Computed values

GGA-PBEsol run on ordered Sc0.5In0.5N [P2/m, monoclinic], neutral Sc antisite on the In site (site 2 of 2), 24-atom cell finished: mean outward shift of the defect site's first shell of neighbours = -0.046 Å, largest shift of a host atom = 0.054 Å
GGA-PBEsol run on Ag6ZnSn [Pmm2], neutral Ag-on-Sn antisite, 32-atom cell finished: mean outward shift of the defect site's first shell of neighbours = -0.029 Å, largest shift of a host atom = 0.045 Å
r²SCAN run on Sn2Si4C5Ge [P3m1, trigonal], neutral Sn vacancy (site 2 of 2), 36-atom cell finished: mean outward shift of the defect site's first shell of neighbours = 0.093 Å, largest shift of a host atom = 0.557 Å
GGA-PBE run on alpha-cristobalite SiO2 [P41212], neutral O vacancy, 24-atom cell finished: mean outward shift of the defect site's first shell of neighbours = -0.298 Å, largest shift of a host atom = 0.785 Å
GGA-PBEsol run on ordered Ta0.5Nb0.5N [P-6, hexagonal], neutral Ta antisite on the Nb site (site 3 of 3), 36-atom cell finished: mean outward shift of the defect site's first shell of neighbours = -0.008 Å, largest shift of a host atom = 0.008 Å
GGA-PBEsol run on TaNb3N4 [Pmm2], neutral Nb vacancy (site 2 of 3), 32-atom cell finished: mean outward shift of the defect site's first shell of neighbours = 0.069 Å, largest shift of a host atom = 0.094 Å
GGA-PBE run on ordered LiCl0.75Br0.25 [Cmmm, orthorhombic], neutral Cl antisite on the Li site (next to 1 Br and 5 Cl), 32-atom cell finished: mean outward shift of the defect site's first shell of neighbours = 0.181 Å, largest shift of a host atom = 0.609 Å
GGA-PBE run on γ-CuI, neutral Cu antisite on the I site, 32-atom cell finished: mean outward shift of the defect site's first shell of neighbours = -0.189 Å, largest shift of a host atom = 0.189 Å
GGA-PBE run on CaCdZn4Ge2 [R-3m], neutral Zn-on-Ge antisite, 32-atom cell finished: mean outward shift of the defect site's first shell of neighbours = 0.120 Å, largest shift of a host atom = 0.405 Å
GGA-PBE run on RbBe2BO3F2 [R32, rhombohedral], neutral B vacancy, 36-atom cell finished: mean outward shift of the defect site's first shell of neighbours = 0.116 Å, largest shift of a host atom = 0.116 Å
GGA-PBEsol run on NbW3 [P4/mmm, tetragonal], neutral W vacancy (next to 8 W), 32-atom cell finished: mean outward shift of the defect site's first shell of neighbours = -0.021 Å, largest shift of a host atom = 0.022 Å
GGA-PBEsol run on Ba2ZrSnO6 [P4/mmm], neutral O vacancy (next to 2 Zr), 30-atom cell finished: mean outward shift of the defect site's first shell of neighbours = 0.055 Å, largest shift of a host atom = 0.157 Å
r²SCAN run on GeSb2Te4 [R-3m, rhombohedral], neutral Te antisite on the Ge site, 28-atom cell finished: mean outward shift of the defect site's first shell of neighbours = 0.115 Å, largest shift of a host atom = 0.115 Å
GGA-PBEsol run on KCu3S2 [C2/m, monoclinic], neutral Cu vacancy (10-fold site), 36-atom cell finished: mean outward shift of the defect site's first shell of neighbours = -0.070 Å, largest shift of a host atom = 0.457 Å
GGA-PBEsol run on In3Ga2P4As [Cm], neutral As-on-P antisite (site 3 of 4), 30-atom cell finished: mean outward shift of the defect site's first shell of neighbours = 0.064 Å, largest shift of a host atom = 0.069 Å
GGA-PBEsol run on ScAg2Al [Fm-3m, cubic], neutral Al vacancy, 32-atom cell finished: mean outward shift of the defect site's first shell of neighbours = -0.005 Å, largest shift of a host atom = 0.020 Å
GGA-PBEsol run on Al2SbBi [Pm, monoclinic], neutral Sb antisite on the Al site (site 6 of 6), 24-atom cell finished: mean outward shift of the defect site's first shell of neighbours = 0.239 Å, largest shift of a host atom = 0.330 Å
GGA-PBE run on LiBr [P63/mmc, hexagonal], neutral Li vacancy, 48-atom cell finished: mean outward shift of the defect site's first shell of neighbours = 0.090 Å, largest shift of a host atom = 0.256 Å
GGA-PBEsol run on Ti2CN [R-3m, rhombohedral], neutral N antisite on the C site, 28-atom cell finished: mean outward shift of the defect site's first shell of neighbours = 0.005 Å, largest shift of a host atom = 0.009 Å
GGA-PBEsol run on zinc-blende GaSb [F-43m], neutral Sb vacancy, 32-atom cell finished: mean outward shift of the defect site's first shell of neighbours = -0.710 Å, largest shift of a host atom = 0.710 Å
GGA-PBEsol run on AlP [I-4m2, tetragonal], neutral P vacancy, under -2% of biaxial strain in the (001) plane, 32-atom cell finished: mean outward shift of the defect site's first shell of neighbours = -0.263 Å, largest shift of a host atom = 0.363 Å
PBE+D3(BJ) run on ZrNCl [R-3m, rhombohedral], neutral Cl vacancy, 24-atom cell finished: mean outward shift of the defect site's first shell of neighbours = -0.006 Å, largest shift of a host atom = 0.104 Å
r²SCAN run on A15 Ta3Ge, neutral Ge vacancy, 32-atom cell finished: mean outward shift of the defect site's first shell of neighbours = 0.027 Å, largest shift of a host atom = 0.030 Å
rev-vdW-DF2 run on ordered MoSSe0.5Te0.5 [P3m1, trigonal], neutral Se antisite on the Mo site (next to 3 S and 3 Te), 24-atom cell finished: mean outward shift of the defect site's first shell of neighbours = 0.154 Å, largest shift of a host atom = 0.224 Å